r2SCAN on HSE06 geometries gives the complex formed by substitutional Zn and a Cr interstitial defect in c-Si (q = -1, S = 5/2, approximately C_3v symmetry) a net unpaired spin on all chromium atoms combined of 3.65 electrons, a net unpaired spin on all silicon atoms combined of 1.30 electrons and a net unpaired spin on all zinc atoms combined of 0.05 electrons. HSE06 predicts that Cr incorporated on the Ti sublattice in anatase TiO2 (defect charge -1, total spin 3/2, point symmetry close to D2d) has a net unpaired spin on all chromium atoms combined of 2.80 electrons, a net unpaired spin on all oxygen atoms combined of 0.12 electrons and a net unpaired spin on all titanium atoms combined of 0.08 electrons. DD-PBE0 on HSE06 geometries predicts that Cr incorporated on the In sublattice in bixbyite In2O3 (q = +2, S = 1/2, 6-fold coordinated In site with a mean O–In distance of 2.19 Å, approximate C2 symmetry) has a net unpaired spin on all chromium atoms combined of 1.15 electrons, a net unpaired spin on all indium atoms combined of 0.02 electrons and a net unpaired spin on all oxygen atoms combined of -0.17 electrons.